Computed values

[PBEsol+D3] MgZnSeS [No. 9]: ΔE_mix vs. I-42d MgZnSe2 and I-42d MgZnS2 = 0.605 meV atom⁻¹